First-principles data

With r²SCAN on HSE06 geometries, we obtain for Mg on Hf's site next to a vacancy of O in HfZrO4 (space group Pc) (polar orthorhombic phase, Hf and Zr in alternate (001) planes, charge -1, spin 1/2, on the O site with 2 Hf and 1 Zr at a mean 2.11 Å, about C1 symmetry, nucleus: O with 2 Hf at 2.09 to 2.33 Å and 2 Zr at 2.16 to 2.23 Å, 2.23 Å from the atom with the most spin) an oxygen-17 quadrupole coupling constant (QCC) of -1.13 MHz and a net spin within the atom's Voronoi cell of 0.070 electrons. With LAK on r²SCAN geometries, we obtain for a Zn atom (neighbours O at 1.94, 1.95, 2.02 and 2.06 Å; nearest metal Ga at 3.03 Å; 3.72 Å from the defect) at an O vacancy holding one H (charge 0; as H on metal; the missing O was bonded to 4 In; nearest metals In at 2.2 Å, In at 2.3 Å, In at 2.6 Å, In at 2.7 Å and Ga at 3.6 Å) in a-InGaZnO4 at a low density of 5.53 g/cm³ (remark: a learned potential made the glass; this form is never the stable one in HSE06) a site-projected s spin magnetisation (PAW sphere) of 0.003 electrons, a p contribution to the atom's net spin in its projector augmented-wave (PAW) sphere of 0.003 electrons and a net spin of d character in the atom's projector augmented-wave sphere of 0.002 electrons. Calculations on an ordered alloy with Bi on 1 of 16 Mo sites in Mo (space group Im-3m) (neutral Mo15Bi cell of symmetry Pm-3m, in tension along [100], other stresses relaxed) with r2SCAN yield a lateral strain in the [010] direction at 1% elongation of -0.3 %, a lateral strain in the [010] direction at 2.5% elongation of -0.7 %, a lateral strain in the [010] direction at 5% elongation of -1.4 %, a lateral strain in the [010] direction at 7.5% elongation of -2.2 %, a lateral strain in the [010] direction at 10% elongation of -2.9 % and a lateral strain in the [010] direction at 12.5% elongation of -3.8 %. With PBEsol, we obtain for WC (space group #187) (WC-type crystal, kept under 2 GPa isotropic triaxial tension, [1-100] shear on (0001), cell otherwise free to relax, stress and strain net of the hydrostatic preload) a true shear stress at a shear strain of 1.4% of 4.42 GPa, a true shear stress at a shear strain of 3.5% of 11.0 GPa, a true shear stress at a shear strain of 7% of 21.3 GPa, a true shear stress at a shear strain of 10.5% of 30.1 GPa, a true shear stress at a shear strain of 12.2% of 33.4 GPa and a true shear stress at a shear strain of 14% of 35.6 GPa. With r²SCAN+rVV10, we obtain for Pca21 Hf0.5Zr0.5O2 with S replacing 1.56% of the anions (zero stress, one Hf16Zr16O63S special quasirandom structure (SQS)) a mean net Bader charge of Hf of 2.72 e, a mean net Bader charge of Zr of 2.69 e, a mean net Bader charge of O of -1.35 e and a mean net Bader charge of S of -1.14 e. With ωB97M-V//ωB97X-D3(BJ), we obtain for the gas-phase reaction Nb(N(CH3)2)5 + CH3OH → Nb(N(CH3)2)4(CH3O) + HN(CH3)2 an Eckart κ(T) for the highest transition state at T = 100 °C of 1, an Eckart κ(T) for the highest transition state at T = 200 °C of 1, an Eckart κ(T) for the highest transition state at T = 300 °C of 1 and an Eckart κ(T) for the highest transition state at T = 400 °C of 1. With ωB97M-V/SMD//B3LYP-D4 with no outer waters, we obtain for the aqueous conversion of [Cd(C3H2O4)(OH)(H2O)3]⁻ (distorted trigonal bipyramidal, singlet, ligand bound by 1 carboxyl O) to [Cd(C3H2O4)(OH)(H2O)2]⁻ (tetrahedral, singlet, ligand bound by 1 carboxyl O) (balanced by liquid water; ligand, in any protonation state: malonate) (remark: not checked against measurements) a standard ΔG at 25 °C of 0.3 kJ mol⁻¹. Calculations on a surface Ti atom (bonded to H and 5 N; 0.1 Å above the adsorbate-free surface's top heavy atom; one of 2 alike) beside the adsorbed product of the step B2H6 → H* + B2H5* (B2H6 dissociates at its B-H bond) on bare, unpassivated (100) TiN (adsorbate coverage of 0.86 per nm²) with r²SCAN ΔSCF on r²SCAN+rVV10 geometries (remark: its lab check passed, but had no case like this; the product may have lower forms) yield a Ti 2p3/2 binding energy shift relative to the substrate peak of 0.28 eV, a Ti 2p3/2 core-level shift excluding final-state screening, relative to the same line of the substrate of 0.20 eV and a ΔBE_final(Ti 2p3/2) vs. substrate peak of 0.08 eV. With r²SCAN+rVV10, we obtain for antipolar Pbca-HfO2 with 6.25% of the host cations replaced by calcium and 3.12% of the oxygen sites left vacant to compensate (-2% biaxial strain relative to the polar phase's (001) plane, lowest-energy orientation for this phase, one Hf30Ca2O62 SQS cell) a cell volume per cation of 33.18 Å3 and an average biaxial film stress σf (compressive negative) of -0.4 GPa. Calculations on an O atom (bonded to 3 In and 1 Ga at 1.86 to 2.31 Å) in amorphous In-Ga oxide (In:Ga = 2:1) (defect-free, quenched sample 8) with r²SCAN with semicore states (remark: such values missed their lab check; a learned potential made the glass) yield a ¹⁷O NMR quadrupolar coupling parameter C_Q of -2.60 MHz. With HSE06 on r²SCAN geometries, we obtain for an H atom (neighbours Ga at 1.65 Å (which has 3 O), Ga at 1.75 Å (4 O); nearest O at 2.49 and 2.52 Å; H at 2.28 Å) at an O vacancy holding two H (charge 0; as two H on metals; the missing O was bonded to 3 Ga; nearest metals Ga at 1.6 Å, Ga at 2.1 Å, Ga at 2.4 Å, In at 3.3 Å and Ga at 3.4 Å) in a-InGaO (In:Ga = 1:1) (remark: such values missed their lab check, which had only other elements; a learned potential made the glass; includes a lasting rearrangement of the glass) a nuclear quadrupole coupling constant C_Q of ²H of 0.102 MHz and a ηQ of 0.04. Calculations on the product complex for the gas-phase ligand-exchange reaction WBr5 + Al(C2H5)3 → W(C2H5)Br4 + Al(C2H5)2Br (spin multiplicity 2) with ωB97X-D3(BJ) yield an interatomic distance R(W-Br) for the bond cleaved during the reaction of 2.68 Å, a W–Br Mayer BO (bond cleaved in the reaction) of 0.57, an interatomic distance R(Al-C) for the bond cleaved during the reaction of 3.60 Å, an Al–C Mayer BO (bond cleaved in the reaction) of 0.00, a W-C bond distance (bond that forms during the reaction) of 2.11 Å and a Mayer bond order of the W–C bond formed in the reaction of 1.14. With r²SCAN+rVV10, we obtain for HfO2:Be (3.12 cat%) in the monoclinic P21/c phase with compensating V_O on 1.56% of sites (+2% biaxial strain relative to the polar phase's (111) plane, lowest-energy orientation for this phase, one Hf31BeO63 SQS cell) (remark: not checked against measurements) an energy relative to the polar orthorhombic Pca2_1 film of -19.3 meV per formula unit. Calculations on a defect pair of an oxygen vacancy defect and an oxygen vacancy defect in zircon-type ZrSiO4 (charge +1, spin 1/2, about C2v symmetry, nucleus: Si with 2 O at 1.65 Å, with the most spin) with DD-PBE0 on HSE06 geometries yield a net spin within the atom's Voronoi cell of 0.361 electrons. Calculations on gaseous Cu(nacnac)(C2H4) (name: (N,N'-dimethyl-2,4-pentanediiminato)(ethylene)copper) with r²SCAN-D4//ωB97X-D3(BJ) (remark: not checked against measurements; the ion is at best metastable) yield an adiabatic electron affinity EA_ad (anion undergoes rearrangement) of -0.68 eV and a vertical detachment energy of the rearranged anion of 1.52 eV. With PBE0-D3(BJ)/SMD//B3LYP-D4, we obtain for Si–Ge bond scission in aqueous SiH(GeH3)(OH)-GeH3, a molecular model of SiGe, by H2O with the aid of NH3 (associative pathway, 3 additional explicit waters, etchant concentration 1 mol/L) (remark: this method missed its lab check) a complexation free energy at 25 °C (reactant complex minus separated reactants) of 7.5 kJ mol⁻¹, a Gibbs free energy difference ΔG at 25 °C of transition state 1 (Si-O formation accompanied by H transfer) with respect to the sum of the isolated reactants of 45.3 kJ mol⁻¹, a G(first intermediate, adduct) − G(separated reactants) at 25 °C of 38.5 kJ mol⁻¹, a ΔG(IM2) relative to isolated reactants (bond cleaved, new group on central atom, T = 25 °C) of 12.5 kJ mol⁻¹, a TS3 free energy referenced to the free reactants (H transfer, 25 °C) of 23.6 kJ mol⁻¹ and a Gibbs free energy of the product complex relative to the separated reactants at 25 °C of -53.9 kJ mol⁻¹.